{"formula": "BeNH", "sg": "Pmn21", "xc": "r2SCAN+rVV10", "density ρ [g/cc]": 1.62, "energy above the lowest-energy combination of other phases [meV atom⁻¹]": 85, "cohesive energy of the solid [eV atom⁻¹]": 4.50}
{"formula": "ScMgB4", "sg": "P6/mmm", "xc": "DFT (r2SCAN)", "G [GPa]": 147, "modulus of elasticity [GPa]": 343}
{"formula": "Ba6NiIn2", "sg": "P21/c", "case": "wavelength: 633, thickness: 10", "xc": "DFT (r2SCAN)", "mean absorption cross section per unit volume of a small sphere in water at wavelengths from 400 to 700 nm [μm² per μm³]": 32.0, "mean absorption cross section per unit volume of a small sphere in water at wavelengths from 700 to 1350 nm [μm² per μm³]": 7.6, "mean imaginary relative permittivity ε″ due to interband transitions in the 800–2500 nm range": 23.9}
{"formula": "ZrTi2O3", "sg": "P-62m", "xc": "r2SCAN+U", "G [GPa]": 124, "modulus of elasticity [GPa]": 304}
{"formula": "CoS", "sg": "P63mc", "xc": "hybrid DFT (HSE06)", "calculated Eg^dir [eV]": 2.53}
{"formula": "Zn2Pt2SnO8", "sg": "Pnnm", "xc": "DFT (r2SCAN)", "mean atomic volume [Å³/atom]": 11}
{"formula": "Cs3GaSb2", "sg": "Immm", "case": "(130) surface", "xc": "DFT (r2SCAN)", "surface energy σ [J/m2]": 0.1}
{"formula": "Lu3ZnAs3Te", "sg": "I-43m", "xc": "hybrid DFT (HSE06)", "calculated bandgap energy [eV]": 0.0}
{"formula": "MgGe2B12", "sg": "Pnma", "xc": "r2SCAN+rVV10", "mean atomic volume [Å³/atom]": 10}
{"formula": "Li3AuZnGaAs3", "sg": "C2221", "case": "(310) surface", "xc": "DFT (r2SCAN)", "surface energy σ [J/m2]": 0.5}
{"formula": "NaAgCu2O4", "sg": "C2/m", "xc": "r2SCAN+U", "density ρ [g/cc]": 5.73, "energy above the lowest-energy combination of other phases [meV atom⁻¹]": 43}
{"formula": "CsNdO2", "sg": "P63/mmc", "xc": "r2SCAN+rVV10", "G [GPa]": 39, "modulus of elasticity [GPa]": 100}
{"formula": "GaVO4", "sg": "P2/c", "xc": "hybrid DFT (HSE06)", "calculated bandgap energy [eV]": 5.0}
{"formula": "ordered Y2In0.5Al0.5Si2", "sg": "P4/m", "case": "(310) surface", "xc": "DFT (r2SCAN)", "workfunction [eV]": 3.5}
{"formula": "NaCaTiTaO6", "sg": "Pc", "xc": "DFT (r2SCAN)", "formation energy from the elements [eV atom⁻¹]": -3.2}
{"formula": "ordered CuSe0.5S0.5", "sg": "P-4m2", "xc": "DFT (r2SCAN)", "mean atomic volume [Å³/atom]": 19}